Computed values

formula, space group, case, theory, "closest ruthenium–arsenic distance, charge state +1 [Å]", off-centre displacement of the Ru atom at charge +1 [Å], "closest ruthenium–arsenic distance, charge state 0 [Å]", off-centre displacement of the Ru atom at charge 0 [Å], "closest ruthenium–arsenic distance, charge state -1 [Å]", off-centre displacement of the Ru atom at charge -1 [Å]
InAl3As4, P-43m, "Ru on In's site, an ordered alloy", HSE06, 2.38, 0.02, 2.40, 0.09, 2.44, 0.00